DFT results

Cu on B in CHA-type silica with 2 Ge by PBE-D4 -> energy released on binding CO 171 kJ mol⁻¹, energy released on binding N2 88.8 kJ mol⁻¹, energy released on binding CO2 40.5 kJ mol⁻¹, PLD 3.2 Å